Calculated properties

When Cu2O (space group Pn-3m) is calculated with r²SCAN+U, the ΔE_f is -0.6 eV per atom. In the lab, it shows a formation enthalpy of -168.6 kJ/mol (cubic). We ran r²SCAN+rVV10 on the neutral Cs vacancy in Cs3TeSe (space group P-6, hexagonal) and found that its net magnetic moment of the vacancy supercell relative to the pristine supercell is 0.39 μB. When the neutral Ho vacancy in PbIrHo (space group P-62m, hexagonal) is calculated with r2SCAN meta-GGA (remark: 4f moments left out), the net magnetic moment of the vacancy supercell relative to the pristine supercell is 0.00 μB. We ran r2SCAN meta-GGA on Zn9Pd9Si2 (space group P4/mmm, tetragonal) and found that its E_surf for the lowest-energy termination of the most easily formed face is 1.20 J/m², its WF of the most easily formed facet in its most stable termination is 3.33 eV and its Si fraction of the lowest-energy surface in top view is 0.00 %.